First-principles data

Calculations on tetragonal YC2 (I4/mmm) (at 600 K) with DFT (r2SCAN) (remark: metallic, and in good metals electrons carry most of the heat; by r2SCAN, their part is 51 W/(m K) at 300 K; the lattice part leaves out scattering by electrons, so may be too high) yield a lattice thermal conductivity of 15 W/(m K), a κ_lat without phonon-isotope scattering of 15 W/(m K), a lattice thermal conductivity at a crystallite size of 100 nm of 11 W/(m K), a lattice thermal diffusivity αL of 5.7 mm²/s and a heat-capacity-weighted relative anharmonic linewidth (% of phonon frequency) of 1.9.
Calculations on the 193Ir Mössbauer spectrum of cubic NdIrSi (P2_13) with DFT (r2SCAN) yield an Ir quadrupole splitting of 5.02 mm/s, an Ir-site Vzz of 32.5 ×10²¹ V/m² and an EFG asymmetry parameter η at the Ir site of 0.00.